Calculated properties

crystal & symmetry & functional & remark & result \\
\hline
ordered CdBr1.5Cl0.5 & Fmm2 & PBE+D3(BJ) & - & energy of mixing from CdCl2 and CdBr2 in the P-4m2 structure 1.465 meV/atom; hole mass (harmonic mean over directions) 0.950 m_e \\
ordered CdBr0.5Cl1.5 & Fmm2 & PBE & doubtful: it includes the strain energy of another functional's geometry & energy of mixing from CdCl2 and CdBr2 in the P-4m2 structure -0.380 meV/atom \\
CdBrCl & Pmm2 & SevenNet-l3i5+D3(BJ) (machine-learned potential) & - & energy of mixing from CdCl2 and CdBr2 in the P-4m2 structure 2.363 meV/atom \\